DFT results

Q: What does r2SCAN+rVV10 give for the band of the O-H stretch of OH bonded to Si (one mode per cell) at the reacting site before the step O-SiMe3* + Sn(NMe2)4 → O-Sn(NMe2)3* + SiMe3(NMe2) (earlier: SiMe3(NMe2) binds at O-H and loses NMe2 as HNMe2) on (101) surface of α-cristobalite SiO2 with 4.9 Q³ silanols/nm² (cell area 1.6 nm²) (remark: such values missed their lab check in r2SCAN+rVV10)?
A: The harmonic frequency is 3783 cm^-1, the anharmonic vibrational frequency in the Morse approximation is 3595 cm^-1 and the harmonic frequency ω of the deuterated analog (D for H) is 2755 cm^-1.